Calculated properties

Calculations on dihafnium nitride (P4₂/mnm) with PBE yield a ΔH_f of -1.2 eV atom⁻¹.
With PBEsol, we obtain for a sheet of HfSSe (two layers, parallel, S over S) a theoretical minimum direct energy gap of 1.392 eV.
Calculations on Sc4AlInN6 (Pmmn) (2 + 2 superlattice) with PBE yield a hole effective mass (harmonic mean over directions) of 0.479 m_e.
Calculations on Al₃Ga₃As₂Sb₄ (Pc) (2 + 2 superlattice) with PET-OMat-S (machine-learned potential) yield a ΔH_f of -0.2 eV atom⁻¹.
With r2SCAN+rVV10, we obtain for MoSTe (R3m) a single-crystal elastic constant C33 of 49.52 GPa, a single-crystal elastic constant C44 of 15.61 GPa and a Voigt-Reuss-Hill Poisson ratio ν_VRH of 0.233.
With PBE, we obtain for CsK₃Cd₄Sb₄ (cesium potassium cadmium antimonide) (P2/m) a mass density of 4.355 g/cm3, an average nearest-neighbor distance of 3.163 Å, a unit-cell edge length b of 4.879 Å, a cell parameter along the c axis of 10.94 Å, an interaxial angle β in the conventional cell of 90.44 degrees and a mean nearest-neighbour (NN) distance of cadmium for a coordination number of 3 of 2.826 Å.
With PW91, we obtain for InBAl₂Sb₂AsP (Pmm2) (1 + 1 superlattice) a density of states within about 0.4 eV of the Fermi energy of 0.058 states/eV per atom.
Calculations on a sheet of SnS2 (two layers, parallel, S over a deeper S) with LDA yield an electron affinity of 5.6 eV.